CaBiSe2F (P4/nmm) by r²SCAN+rVV10 → gap slope with pressure -33.0 meV/GPa, computed gap slope with log volume 1.83 eV, computed least direct gap slope with log volume 1.94 eV, hydrostatic bulk modulus 55.5 GPa
Sn2TeSe6 (C2/m) by r²SCAN+rVV10 → gap slope with pressure -126 meV/GPa, computed gap slope with log volume 3.03 eV, computed least direct gap slope with log volume 2.03 eV, hydrostatic bulk modulus 24.1 GPa
BaSn2F11 (Cmmm) by DFT-r2SCAN → gap slope with pressure 28.7 meV/GPa, computed gap slope with log volume -1.18 eV, computed least direct gap slope with log volume -1.18 eV, log moment slope with log volume -0.01, hydrostatic bulk modulus 41.0 GPa
Zr2TiSe6 (C2/m) by r²SCAN+rVV10 → gap slope with pressure -61.2 meV/GPa, computed gap slope with log volume 1.80 eV, computed least direct gap slope with log volume 1.42 eV, hydrostatic bulk modulus 29.4 GPa